Simulation summary

| crystal | symmetry | system | functional | remark | result |
|---|---|---|---|---|---|
| Sr2Bi2O5 | P21/c, monoclinic | - | DFT-PBEsol | - | cell volume per atom 16.9 Å3/atom |
| MgFeF4 | Cmmm, orthorhombic | - | PBE+U | - | cell volume per atom 12.0 Å3/atom |
| PbSi5C6 | P31m, trigonal | - | DFT-PBEsol | - | cell volume per atom 11.5 Å3/atom |
| Hf2TiS5Se | - | ultrathin sheet, keeping the Hf2ZrS5Se lattice | DFT-PBE | - | hole effective mass (harmonic mean over directions) 0.230 m₀ |
| V3ReS8 | P-6m2, hexagonal | P = 0.5 GPa | DFT-PBE | - | calculated band-gap energy 0.00 eV |
| Al2BN3 | P63mc, hexagonal | - | DFT-PBEsol | - | cell volume per atom 9.0 Å3/atom |
| SiGe | P63/mmc | - | GFN1-xTB (tight binding) | - | D(E) averaged from about 0.2 eV below to about 0.2 eV above EF 0.460 states/eV per atom; Fermi-surface average of vF 6.460 10⁵ m/s; structural energy difference relative to the Cm form 369.9 meV atom⁻¹ |
| Sn2Si3Ge5 | Imm2, orthorhombic | - | DFT-PBE | - | lattice parameter a 4.124 Å; b lattice parameter 20.68 Å; c-axis length 5.819 Å; ρ 4.582 g/cm^3; average nearest-neighbor distance 2.466 Å; minimum distance from Ge to its nearest neighbors 2.414 Å |
| InBN2 | P3m1, trigonal | - | MACE-MPA-0 (machine-learned potential) | - | cell volume per atom 10.6 Å3/atom |
| Ruddlesden–Popper Li2SrNb2O7 | I4/mmm, tetragonal | +2% (001) biaxial strain | DFT-PBEsol | - | lattice strain perpendicular to the (001) planes -2.615 % |
| AuAg2Sb3 | Amm2, orthorhombic | - | PET-OMat-S (machine-learned potential) | without LO-TO splitting | top zone-centre optical mode 137 cm^-1 |
| Cr3P | I-42m, tetragonal | -1% (110) biaxial strain | PW91 | - | D(E) averaged from about 0.4 eV below to about 0.4 eV above EF 1.011 states/eV per atom |
| InS (indium monosulfide) | - | ultrathin sheet, biaxially strained in plane by +1.5% | DFT-PBEsol | - | average nearest-neighbor distance 2.531 Å; thickness excluding van der Waals radii 5.093 Å; minimum distance from S to its nearest neighbors 2.531 Å; first-shell S bond distance (max.) 2.531 Å |
| BaAl2ZrO6 | R32, rhombohedral | P = 4.5 GPa | HSE06@PBE | - | calculated smallest direct gap 5.090 eV |
| Cd2PCl | P3m1 | on the lattice of Hg2PCl | DFT-PBEsol | - | calculated band-gap energy 0.00 eV |
| gamma′-Fe4C | - | - | DFT-PBEsol | - | formation energy from the elements 0.09 eV per atom |
| SnSiC2 | R3m, rhombohedral | - | PBE0@PBE | - | calculated band-gap energy 2.39 eV |
| NbSe2 (niobium diselenide) | - | ultrathin sheet | DFT-PBE | without LO-TO splitting | top zone-centre optical mode 298 cm^-1 |
| sulvanite-type copper tantalum sulfide | P-43m, cubic | - | rSCAN | - | hole effective mass (harmonic mean over directions) 0.816 m₀ |
| orthorhombic barium iodide | - | [100] axis strained uniaxially by +2.25% | GW (G₀W₀@PBEsol) | - | calculated smallest direct gap 5.022 eV |
| RuCoNi2Al4 | R-3m, rhombohedral | +0.8% (0001) biaxial strain | DFT-PBE | - | cell volume per atom 12.6 Å3/atom |
| BaTi2Sb2S | P4/mmm, tetragonal | - | DFT (LDA) | - | D(E) averaged from about 0.2 eV below to about 0.2 eV above EF 1.137 states/eV per atom; highest spin magnetic moment among all atomic sites 0.000 μ_B |
| TiMoS4 | P-6m2, hexagonal | - | DFT (LDA) | doubtful: the average over energy may be far from the value at the Fermi level itself, and can even change the other way | D(E) averaged from about 0.2 eV below to about 0.2 eV above EF 0.229 states/eV per atom |
| Ge2Sb2Te5 | P1 | P1 order with 56% unlike pairs | PET-OMAD-S (machine-learned potential) | - | total-energy difference E − E(ordered Cm) -1.923 meV atom⁻¹ |